Calculations on the etch step (*O)2SiF2 + F(g) → (*O)SiF3 + *O• (F• breaking the Si-O back bond, from the Si side; once the site has reacted with 1 HF) on amorphous-phase SiO2, θ(F) = 4.1 nm⁻² (starting geometry around one Si atom: Si-F bonds of 1.56 and 1.57 Å, Si-O bonds of 1.60 and 1.60 Å, in a cell of 1.45 nm²) with r2SCAN+rVV10 (remark: not checked against measurements; one patch of a glass that a learned potential made; one site of one small amorphous model; the surface is metastable, as it has a lower form) yield an energy of adsorption before the reaction step (negative if bound) of -0.42 eV and a reaction energy with the separated reactants as the zero of energy of -1.09 eV.
Calculations on the reaction Si3H8(g) → Si3H7* + H* (dissociative adsorption) at neighbouring atoms of two dimers in one row (bare Si and bare Si) on otherwise H-covered Si(001)-2×1 (2.36 nm² cell) with rev-vdW-DF2//r2SCAN+rVV10 (remark: not checked against measurements) yield an energy of adsorption before reaction, with negative values for bound states of -0.77 eV and a reaction energy with the separated reactants as the zero of energy, to the product of -2.67 eV.